Simulation summary

| Crystal | System | Functional | Remark | Result |
|---|---|---|---|---|
| free-standing (101) slab of tetragonal (P42/nmc) ZrO2 with 5 cation layers | hkl in the 3.6 × 3.6 × 5.2 Å cell setting, 1 NH3/45 Å² adsorbed on each face | one-shot HSE06 on r2SCAN+rVV10 orbitals and geometries | not checked against measurements | surface energy (mean of both faces, relative to the crystal and free NH3 at 0 K) 0.77 J/m²; energy relative to the bulk monoclinic (P21/c) phase and free NH3 at 0 K 315.1 meV per cation; energy of the crystal that it was cut from relative to the bulk monoclinic (P21/c) phase 96.6 meV per cation; energy change from the bare film (per NH3 taken up, negative if favorable) -1.106 eV |
| free-standing (001) slab of monoclinic (P21/c) HfO2 with 6 cation layers | double-sided HCl adsorption, 2 per side per 26 Å² cell | one-shot HSE06 on r2SCAN+rVV10 orbitals and geometries | not checked against measurements | surface energy (mean of both faces, relative to the crystal and free HCl at 0 K) -0.02 J/m²; energy relative to the bulk monoclinic (P21/c) phase and free HCl at 0 K -5.6 meV per cation; energy change from the bare film (per HCl taken up, negative if favorable) -1.347 eV |
| a free-standing (-101) film of 16 cation layers cut from monoclinic (P21/c) Hf0.5Zr0.5O2 | Hf and Zr in alternate planes, bare | LDA on r2SCAN+rVV10 geometries | not checked against measurements | surface energy (mean of both faces) 1.63 J/m²; energy relative to the bulk monoclinic (P21/c) phase 222.4 meV per cation; magnitude of the difference between its faces' vacuum levels 0.00 eV |